DFT results

r2SCAN predicts that the (110) surface of MnFe3CoNi (P4mm) (3.5 Å film) has a vacuum work function of 4.54 eV.
PBEsol gives an Ir_Nb center in CrB-type NbB (substituted fraction x = 1/14) an electronic DOS in a window of about ±0.4 eV centered on the Fermi energy of 0.328 states/eV per atom.
r2SCAN gives the (110) surface of NbPd (P4/mmm) (5.9 Å thick film) a vacuum work function of 4.30 eV.
HSE06 gives the (010) surface of NbRuP (Pnma) (7.4 Å thick film) a calculated Eg of 0.00 eV.
v2-sregTM predicts that the (110) surface of Ba₂CuZn (Amm2) (9.8 Å thick film) has an electronic DOS in a window of about ±0.2 eV centered on the Fermi energy of 0.986 states/eV per atom.
PET-OMat-S (machine-learned potential) gives Mo₆NiRh (Pm3̄) an aggregate shear-wave velocity VS of 2.774 km s⁻¹ and a Debye temperature derived from elastic moduli of 377.1 K.
HSE06 gives a Se_Te center (site 2 of 2) in Y₆As₂PTe₃ (P1̄) (substituted fraction x = 1/9) an energy of substitution of -0.70 eV.
PBEsol gives a Zn_Al center in Sr₂FeAlO₆ (P4/mmm) (substituted fraction x = 1/4) (remark: doubtful) an electronic DOS in a window of about ±0.4 eV centered on the Fermi energy of 0.407 states/eV per atom, a spin polarization ratio near the Fermi energy of -7.50 % and a net μ_spin per cell of 13.55 μ_B.